With DFT-r2SCAN, we obtain for CsLaP4O12 (P21) (remark: signs depend on the cell's orientation) an electro-optic tensor element r$_{52}$ of -0.10 pm/V and an electro-optic tensor element r$_{61}$ of -0.09 pm/V.

Calculations on Bi12SnO20 (I23) with DFT-r2SCAN (remark: signs depend on the cell's orientation) yield an electro-optic tensor element r$_{41}$ of 2.52 pm/V.

With DFT-r2SCAN, we obtain for SnMg$_{2}$GeP$_{4}$ (I$\bar{4}$, tetragonal) (remark: signs depend on the cell's orientation) an electro-optic tensor element r$_{63}$ of -3.00 pm/V, an electro-optic tensor element r$_{41}$ of -2.90 pm/V, an electro-optic tensor element r$_{51}$ of 0.46 pm/V and an electro-optic tensor element r$_{13}$ of 0.42 pm/V.

With r²SCAN and r²SCAN+rVV10, we obtain for GeTaF$_{7}$ (P2$_{1}$, monoclinic) (remark: signs depend on the cell's orientation) an electro-optic tensor element r$_{41}$ of 0.45 pm/V and an electro-optic tensor element r$_{43}$ of -0.14 pm/V.

With r²SCAN and r²SCAN+rVV10, we obtain for SbSeS5 (P1) (remark: signs depend on the cell's orientation) an electro-optic tensor element r$_{13}$ of -1.60 pm/V, an electro-optic tensor element r$_{63}$ of 1.31 pm/V, an electro-optic tensor element r$_{51}$ of -1.24 pm/V, an electro-optic tensor element r$_{62}$ of 1.07 pm/V, an electro-optic tensor element r$_{12}$ of -0.14 pm/V and an electro-optic tensor element r$_{61}$ of -0.02 pm/V.

Calculations on Zn$_{2}$MgSe$_{3}$ (Cc, monoclinic) with DFT-r2SCAN (remark: signs depend on the cell's orientation) yield an electro-optic tensor element r$_{51}$ of -1.04 pm/V, an electro-optic tensor element r$_{13}$ of -0.98 pm/V, an electro-optic tensor element r$_{31}$ of -0.01 pm/V and an electro-optic tensor element r$_{53}$ of -0.01 pm/V.

Calculations on Ag$_{2}$SrGeS$_{4}$ (I222, orthorhombic) with DFT-r2SCAN (remark: signs depend on the cell's orientation) yield an electro-optic tensor element r$_{52}$ of -3.56 pm/V, an electro-optic tensor element r$_{41}$ of -2.58 pm/V and an electro-optic tensor element r$_{63}$ of -1.94 pm/V.

With r²SCAN and r²SCAN+rVV10, we obtain for MoTeSe (R3m, rhombohedral) (remark: signs depend on the cell's orientation) an electro-optic tensor element r$_{33}$ of -2.61 pm/V, an electro-optic tensor element r$_{13}$ of -0.07 pm/V, an electro-optic tensor element r$_{22}$ of -0.04 pm/V and an electro-optic tensor element r$_{51}$ of 0.03 pm/V.

With DFT-r2SCAN, we obtain for Ta$_{2}$LaSrO$_{3}$N$_{3}$ (P1, triclinic) (remark: signs depend on the cell's orientation) an electro-optic tensor element r$_{22}$ of 10.7 pm/V, an electro-optic tensor element r$_{62}$ of 9.42 pm/V, an electro-optic tensor element r$_{61}$ of 5.23 pm/V, an electro-optic tensor element r$_{12}$ of 5.13 pm/V, an electro-optic tensor element r$_{41}$ of 3.43 pm/V and an electro-optic tensor element r$_{32}$ of -2.69 pm/V.

With DFT-r2SCAN, we obtain for ZnNa$_{2}$Si$_{2}$O$_{6}$ (Fdd2, orthorhombic) (remark: signs depend on the cell's orientation) an electro-optic tensor element r$_{23}$ of 1.01 pm/V, an electro-optic tensor element r$_{13}$ of 0.66 pm/V, an electro-optic tensor element r$_{42}$ of 0.31 pm/V, an electro-optic tensor element r$_{33}$ of 0.22 pm/V and an electro-optic tensor element r$_{51}$ of 0.03 pm/V.

Calculations on FeGe$_{4}$P$_{4}$ (P1, triclinic) with DFT-r2SCAN (remark: signs depend on the cell's orientation) yield an electro-optic tensor element r$_{63}$ of 0.31 pm/V, an electro-optic tensor element r$_{52}$ of 0.30 pm/V, an electro-optic tensor element r$_{13}$ of 0.29 pm/V, an electro-optic tensor element r$_{42}$ of 0.29 pm/V, an electro-optic tensor element r$_{41}$ of 0.24 pm/V and an electro-optic tensor element r$_{53}$ of 0.10 pm/V.

Calculations on In$_{2}$Li$_{2}$GeS$_{6}$ (Cc, monoclinic) with DFT-r2SCAN (remark: signs depend on the cell's orientation) yield an electro-optic tensor element r$_{11}$ of -1.60 pm/V, an electro-optic tensor element r$_{53}$ of 1.28 pm/V, an electro-optic tensor element r$_{31}$ of 0.92 pm/V, an electro-optic tensor element r$_{33}$ of 0.73 pm/V, an electro-optic tensor element r$_{51}$ of -0.71 pm/V and an electro-optic tensor element r$_{23}$ of -0.69 pm/V.

Calculations on Cs2LiVO4 (Cmc21) with DFT-r2SCAN (remark: signs depend on the cell's orientation) yield an electro-optic tensor element r$_{13}$ of -3.63 pm/V, an electro-optic tensor element r$_{51}$ of -3.62 pm/V, an electro-optic tensor element r$_{33}$ of 3.22 pm/V, an electro-optic tensor element r$_{23}$ of 0.63 pm/V and an electro-optic tensor element r$_{42}$ of 0.54 pm/V.

With DFT-r2SCAN, we obtain for SnHfMg$_{2}$O$_{6}$ (R3, rhombohedral) (remark: signs depend on the cell's orientation) an electro-optic tensor element r$_{33}$ of 3.14 pm/V, an electro-optic tensor element r$_{13}$ of -1.90 pm/V, an electro-optic tensor element r$_{22}$ of -1.04 pm/V, an electro-optic tensor element r$_{11}$ of 0.39 pm/V, an electro-optic tensor element r$_{41}$ of 0.28 pm/V and an electro-optic tensor element r$_{51}$ of 0.01 pm/V.

With DFT-r2SCAN, we obtain for Al$_{2}$Ag$_{2}$Se$_{3}$S (C2, monoclinic) (remark: signs depend on the cell's orientation) an electro-optic tensor element r$_{43}$ of -1.82 pm/V, an electro-optic tensor element r$_{12}$ of 1.80 pm/V, an electro-optic tensor element r$_{61}$ of 1.53 pm/V, an electro-optic tensor element r$_{32}$ of -1.39 pm/V, an electro-optic tensor element r$_{63}$ of -1.33 pm/V and an electro-optic tensor element r$_{52}$ of -1.16 pm/V.

Calculations on ScLu$_{15}$O$_{24}$ (C2, monoclinic) with DFT-r2SCAN (remark: signs depend on the cell's orientation) yield an electro-optic tensor element r$_{43}$ of -0.25 pm/V, an electro-optic tensor element r$_{32}$ of -0.24 pm/V, an electro-optic tensor element r$_{22}$ of 0.14 pm/V, an electro-optic tensor element r$_{61}$ of 0.09 pm/V, an electro-optic tensor element r$_{41}$ of -0.08 pm/V and an electro-optic tensor element r$_{63}$ of -0.05 pm/V.